First-principles data

| Crystal | Symmetry | Case | Theory | Remark | Result |
|---|---|---|---|---|---|
| diamond cubic silicon | - | interstitial Ca, charge +1, spin 1/2, about C3v symmetry, nucleus: Si with 4 Si at 2.35 to 2.36 Å, 8.07 Å from the atom with the most spin, mean of 6 alike | hybrid DFT (HSE06) | probably depends on the cell's size | net spin within the atom's Voronoi cell 0.004 electrons; s-orbital spin population in the atom's PAW sphere 0.002 electrons |
| reaction RuO(tmm)* → RuO* + tmm* on Ru(10-15) | - | tmm: trimethylenemethane | RPBE//rev-vdW-DF2 | - | activation energy (E_a) relative to the adsorbed reactant state 0.56 eV |
| (0001) surface of α-quartz (SiO₂) with 9.7 geminal silanol groups per nm² | - | N atom (in C12H33HfN4; bonded to 2 C and Hf; one of 3 alike) of reacted Hf(NEtMe)4 (turned into C12H33HfN4 (with H from the slab, on O)), at a coverage of 0.70/nm² | HSE06 ΔSCF on r²SCAN+rVV10 geometries | its lab check passed, but had no case like this; other products may be lower | nitrogen 1s ionisation energy referred to the adsorbate-free surface's vacuum level after calibration against a single measured line 402.71 eV |
| amorphous mixed oxide of indium, gallium and zinc in the atomic proportions 2:2:1 | - | Zn atom (bonded to 6 O; to 5 O without the defect; 2.59 Å from the defect) at interstitial H (charge +1; as a hydroxyl; nearest metals Zn at 2.4 Å, Zn at 2.6 Å, In at 2.7 Å, In at 2.7 Å and In at 2.8 Å) | LAK on r²SCAN geometries | such values missed their lab check; a learned potential made the glass | nuclear quadrupole coupling constant C_Q of ⁶⁷Zn -14.8 MHz |
| low-density amorphous InGaZnO₄ (5.53 g/cm³) | - | O atom (bonded to 1 In, 1 Ga and 1 Zn at 1.83 to 2.10 Å), sample 6, generated by quenching, no defect introduced | HSE06 on r²SCAN geometries | such values missed their lab check; a learned potential made the glass | ¹⁷O quadrupole coupling C_Q (eQV_zz/h) 5.39 MHz |
| HF adsorbate on a hydroxylated monoclinic HfO₂(001) surface with a bridging OH coverage of 7.6 per nm² | - | coverage 0.95 per nm², reacted: split into F (on Hf) and H (on O), 1 F-H bond opened | RPBE-D3//r²SCAN+rVV10 | not checked against measurements; other products may be lower | reactive adsorption energy from the gas (negative if exothermic) -1.25 eV |
| amorphous Si3N4 with 4.3 NH2 and 4.3 NH per nm² | - | surface Si atom (bonded to 4 N; 3.6 Å below the adsorbate-free surface's top heavy atom) beside reacted MeSO3H (split into CH3O3S (on Si) and H (on N)), coverage 0.86 per nm² | PBEsol ΔSCF on r²SCAN+rVV10 geometries | its lab check passed, but had no case like this; one small patch, and a learned potential made the glass; the surface is metastable, as it has a lower form; other products may be lower | silicon 2p3/2 ionisation energy referred to the adsorbate-free surface's vacuum level after calibration against a single measured line 105.27 eV; Si 2p3/2 chemical shift referenced to the substrate's own Si 2p3/2 line 0.16 eV |
| AlN(10-10), with one NH2 on each top Al and one H on each top N | - | band of the rock of NH2 bonded to Al (mixed with the Al-N stretch of NH2 bonded to Al; 6 modes per cell) at the reacting site before the step N-H* + MoO2Cl2 → N-MoO2Cl* + HCl, 0.9 nm² cell | DFT-PBEsol | not checked against measurements; rough, from few k-points | IR intensity per cell summed over both in-plane directions 440 km/mol |
| oxygen vacancy in amorphous gallium–zinc oxide (Ga:Zn atomic ratio 1:5) | - | averaged over 7 sites with 1 Ga and 2 Zn around the O site | hybrid DFT (HSE06) | a learned potential made the glass; not checked against measurements | minimum activation energy for a single vacancy jump, charge state +2 0.74 eV |
| molybdenum | Im3̄m | off-center H on the Mo site | DFT-PBEsol | not checked against measurements | relative formation energy of H (most stable site = 0) 1.89 eV |
| amorphous indium-zinc oxide (1:2 In:Zn) | - | O atom (neighbours Zn at 1.90 Å (which has 4 O), In at 2.06 Å (5 O), In at 2.10 Å (5 O); H at 2.24 Å; 2.24 Å from the defect) at interstitial H (charge 0; as H on metal; nearest metals Zn at 2.2 Å, In at 2.5 Å, In at 2.6 Å, In at 2.9 Å and Zn at 3.0 Å) | LAK on r²SCAN geometries | a learned potential made the glass; the structure isn't a minimum in HSE06; this form is never the stable one in HSE06 | s-orbital spin population in the atom's PAW sphere 0.007 electrons; on-site p spin magnetisation within the PAW radius 0.080 electrons |
| amorphous mixed oxide of indium, gallium and zinc in the atomic proportions 1:1:4 | - | Ga atom (bonded to 4 O; 3.10 Å from the defect) at interstitial H (charge -1; as a hydroxyl; nearest metals Zn at 2.4 Å, Zn at 2.4 Å, Ga at 3.1 Å, In at 3.4 Å and Ga at 3.4 Å) | HSE06 on r²SCAN geometries | such values missed their lab check; a learned potential made the glass; metals trap two of the electrons, and in HSE06 such forms are almost never as stable as charge +1 | ⁷¹Ga quadrupole coupling constant (C_Q) 12.2 MHz |
| one Ga atom on free-standing monolayer 1H-WSe2 with two Se vacancies, one in each face and as close as they can be | - | - | r²SCAN+rVV10 | this method missed its lab check | binding strength at the deepest site, measured from the isolated atom (positive if bound) 2.21 eV; saddle-point energy for passing through, measured from the free-atom limit 0.02 eV; energy relative to bulk Ga at its deepest site 0.82 eV; transition-state energy of through-layer migration, bulk gallium as reference 3.05 eV; relative energy of the deepest site (zero: adatom on pristine sheet) -1.36 eV; relative energy of the pass-through transition state (zero: adatom on pristine sheet) 0.87 eV |
| tetragonal germanium dioxide | - | substitutional B on the Ge site | DFT (r2SCAN) | this charge state isn't settled | d_min(B–O), q = -1 1.41 Å; B off-site displacement, q = -1 0.91 Å |
| BaNb₇O₉ | P4/mmm | r2SCAN-relaxed structure | LAK | - | a-axis ρ₀λ figure of merit in the constant-mean-free-path approximation 21.2 ×10⁻¹⁶ Ω m²; (ρ₀λ)_c, constant mean free path 102 ×10⁻¹⁶ Ω m²; ρ×λ figure of merit (constant mean free path, from the isotropic average of the conductivity tensor) 28.8 ×10⁻¹⁶ Ω m² |